Simulation summary

rhombohedral RhRuSr2O6 [R-3], scandium substitutional on strontium (ScSr), 1 in 6; r2SCAN; D(E) averaged from about 0.4 eV below to about 0.4 eV above EF: 0.253 states/eV per atom; spin polarization around the Fermi energy: -87.67 %; cell spin magnetic moment: 8 μ_B; maximum site-projected spin moment: 1.750 μ_B
Ta3Pt [Pm-3n]; r²SCAN+D3(BJ)-ATM; D(E) averaged from about 0.4 eV below to about 0.4 eV above EF: 0.954 states/eV per atom
triclinic ZnAgIrLa2 [P-1]; PBEsol; D(E) averaged from about 0.4 eV below to about 0.4 eV above EF: 0.703 states/eV per atom
tetragonal Ga2InZr2 [P4/mbm], neutral indium-on-gallium antisite defect (InGa), 30-atom cell; r²SCAN+SOC; D(E) averaged from about 0.4 eV below to about 0.4 eV above EF: 0.441 states/eV per atom
Mg2Y3Sc [P4/mmm]; LDA; D(E) averaged from about 0.4 eV below to about 0.4 eV above EF: 1.405 states/eV per atom
tetragonal ZnPt6W [P4/mmm], neutral zinc vacancy defect (VZn), 32-atom cell; PBEsol; D(E) averaged from about 0.4 eV below to about 0.4 eV above EF: 0.603 states/eV per atom
CsCl-type ruthenium aluminide, indium substitutional on ruthenium (InRu), 1 in 16; HSE06; D(E) averaged from about 0.4 eV below to about 0.4 eV above EF: 0.449 states/eV per atom
tetragonal Al5Ru6Ti [I4/mmm]; vdW-DF-cx; D(E) averaged from about 0.4 eV below to about 0.4 eV above EF: 0.706 states/eV per atom